[CCSD(T)//ωB97X-D3(BJ)] the gas-phase dissociative ionization e⁻ + Ru(O)H2 → Ru(O)H⁺ + H + 2 e⁻ (remark: not checked against measurements; some of this molecule's thresholds have a large triples correction; a ground state's spin is unsure): minimum energy thermochemically required for the reaction at 0 K = 11.80 eV